Simulation summary

compound, symmetry, case, method, remark, result
the gas-phase reaction [Ga(NCO)3]2 → 2 Ga(NCO)3, -, -, a collision-limit estimate on CCSD(T)//PBE0-D3(BJ), not checked against measurements, log10 of an upper bound on the high-pressure rate constant in s⁻¹ at 200 °C 1.0; log10 of an upper bound on the high-pressure rate constant in s⁻¹ at 300 °C 4.1; log10 of an upper bound on the high-pressure rate constant in s⁻¹ at 400 °C 6.3
baddeleyite-type hafnium oxide, -, "N_{O}–H_{i} complex, net charge +2, oxygen site of coordination number 3, defect symmetry C1", HSE06 at r2SCAN's lattice, -, H–N bond length at the defect 1.018 angstrom; d(H···O) from the defect H to the closest acceptor it faces 2.111 angstrom
gas-phase dissociative ionization e⁻ + InMe(NCO) → InMe + NCO⁺ + 2 e⁻, -, -, B2GP-PLYP-D3(BJ)//ωB97X-D3(BJ), not checked against measurements, thermochemical threshold E_th(0 K) 14.41 eV
cation–anion co-doped tetragonal HfO2 (P42/nmc) with Al on 6.25% of cation sites and F on 3.12% of anion sites, -, "zero external stress, random alloy modelled by one Hf30Al2O62F2 SQS", r2SCAN+rVV10, this method missed its lab check, energy referenced to the polar Pca21 structure 39.2 meV per formula unit
α-quartz germanium dioxide, P3_121, point defect Al_{Ge}, HSE, not checked against measurements, ZPL position for electron capture by a center of charge 0 4.29 eV; Franck–Condon relaxation energy on electron trapping by the 0 charge state 1.25 eV; avg. phonon energy (e⁻ capture at q = 0) 71 meV; lower limit on the Huang–Rhys factor for electron capture by a center of charge 0 17.6; classical electron capture barrier ΔE_b (initial charge 0) 1.85 eV; vertical emission energy for radiative electron capture by the 0 state 3.04 eV
WSi2 (tungsten disilicide), I4/mmm, "vacancy-mediated tantalum diffusion, substituting for W, as a complex with a vacant W site", optB86b-vdW on r2SCAN geometries, not checked against measurements; may not be converged with the cell's size; a structure wasn't relaxed in its final electronic state, binding energy of the solute–vacancy pair (positive values mean binding) 0.02 eV
amorphous-phase InGaZnO4, -, "Ga atom (bonded to 4 O; 3.24 Å from the defect) at an O vacancy (charge 0; the missing O was bonded to 3 In and 1 Zn; nearest metals Zn at 1.6 Å, In at 2.0 Å, In at 2.3 Å, In at 2.5 Å and Zn at 3.0 Å)", r²SCAN, such values missed their lab check; a learned potential made the glass, ⁷¹Ga QCC (C_Q) -18.3 MHz; quadrupolar asymmetry 0.41
t-HfO2 (space group P42/nmc) co-doped with 6.25% Al and 6.25% Sc on cation sites plus 3.12% compensating V_O per O site, -, "zero external stress, random alloy modelled by one Hf28Al2Sc2O62 SQS", HSE, "the same calculation in r2SCAN+rVV10 missed its lab check; the tetragonal cell is distorted, and is tetragonal only on average", "mean strain-clamped static permittivity, electronic plus ionic 25.0; smallest eigenvalue of the static ε_r tensor at zero strain change 21.2; intermediate principal static dielectric constant (strain-clamped) 26.2; largest principal low-frequency dielectric constant, clamped (fixed strain) 27.7"